Simulation summary

VPd3Te8 (C2/m), Br substituting for Te (site 1 of 3), 1 in 24 / HSE06 (remark: not the ground state; doubtful: the cells may be in different spin or electronic states, so their differences needn't come from the stated change) / net spin moment of the cell: 5.935 μB / largest spin moment on one atom: 2.441 μB
CoNi3Cu2 (P-3m1, trigonal) / PBEsol+DMFT / largest lasting moment of a d shell in the paramagnet: 1.328 μB / largest instantaneous moment of a d shell: 1.744 μB / mass enhancement of the quasiparticles: 3.088
Fe6CoPd3Ni2 (P4mm, tetragonal) / BEEF-vdW / density of states within about 0.4 eV of the Fermi level: 0.834 states/eV per atom / spin polarisation near the Fermi level: -62.51 % / largest spin moment on one atom: 2.886 μB
NiHfAs2, (100)-oriented slab, about 10 Å thick (on the ordered crystal's own axes), with Bi for the outermost As / PBEsol / work function: 3.93 eV
Fe13Co3 (P4/mmm, tetragonal) / BEEF-vdW / density of states within about 0.4 eV of the Fermi level: 0.699 states/eV per atom / spin polarisation near the Fermi level: 6.79 % / largest spin moment on one atom: 2.511 μB
Ta4IrCo (P4/mcc, tetragonal), V(Co)^{0}, 24-atom cell, from the pure elements / r2SCAN / defect formation energy: 2.82 eV
SrCuZn3 (Cmcm), (100) surface, 9.0 Å film / r2SCAN / density of states within about 0.2 eV of the Fermi level: 0.529 states/eV per atom
Zr4AuC2As (P-6m2, hexagonal) / HSE06 / density of states within about 0.4 eV of the Fermi level: 0.407 states/eV per atom